Calculated properties

CF2 adsorbed on the bare (0001) facet of Ru, intact molecule, surface coverage 0.99 nm^-2 by RPA@PBEsol//r²SCAN+rVV10 (remark: not checked against measurements) => adsorption energy E_ads (negative = exothermic) -2.13 eV
SiCl4/Mo(110) adsorption system by optB88-vdW//rev-vdW-DF2 (remark: the same calculation in rev-vdW-DF2 missed its lab check) => E_ads (negative if bound) -0.71 eV, formation energy relative to HCl(g), SiH4(g) and H2(g) -3.96 eV